Simulation summary

## α-cristobalite SiO2(101) with 4.9 single silanols per nm², band of the antisymmetric N-C stretch of CH3 bonded to N (mixed with the rock of CH3 bonded to N; 3 modes per cell) at the reacting site after the step Hf-O-H* + Zr(NMe2)4 → Hf-O-Zr(NMe2)3* + HNMe2 (earlier: HfCl4 binds at O-H and loses Cl as HCl, then H2O replaces the grafted group's Cl with OH, releasing HCl (three times)), 1.6 nm² cell
r2SCAN+rVV10 results
remark: not checked against measurements; the product may have lower forms
infrared band strength per cell for out-of-plane polarisation: 30 km/mol

## amorphous InGaZnO4 slab bearing 6.9 OH per square nanometer of surface, band of the Hf-O stretch of OH bonded to Hf and In (mixed with the bend of OH bonded to Ga and In; one mode per cell) at the reacting site before the step O-H* + O-HfCl3* → (O)2HfCl2* + HCl (earlier: HfCl4 binds at O-H and loses Cl as HCl), simulation cell of 1.2 nm²
DFT-PBEsol results
remark: not checked against measurements; one small patch, and a learned potential made the glass
infrared band strength per cell for out-of-plane polarisation: 1.6 km/mol